gaseous GaMe(SiMe3), name: methyl(trimethylsilyl)gallium by CCSD(T)//ωB97X-D3(BJ) (remark: not checked against measurements) => first vertical ionization energy 6.41 eV, adiabatic ionization energy (AIE) 5.51 eV, electron affinity (vertical) 0.63 eV, adiabatic electron affinity EA_ad 1.18 eV, E(neutral) − E(anion) at the anion's equilibrium geometry 1.59 eV
gaseous SiHBr, name: bromosilylene by PBE0-D3(BJ)//ωB97X-D3(BJ) => first vertical ionization energy 9.18 eV, adiabatic ionization energy (AIE) 8.86 eV
gaseous ZrCp, name: (cyclopentadienyl)zirconium by CCSD(T)//ωB97X-D3(BJ) (remark: not checked against measurements; a ground state's spin is unsure) => first vertical ionization energy 5.43 eV, adiabatic ionization energy (AIE) 5.44 eV, electron affinity (vertical) 0.85 eV, adiabatic electron affinity EA_ad 0.88 eV
gaseous Ti(OMe)3, name: trimethoxotitanium by PBE0-D3(BJ)//ωB97X-D3(BJ) (remark: not checked against measurements) => first vertical ionization energy 6.89 eV, adiabatic ionization energy (AIE) 6.63 eV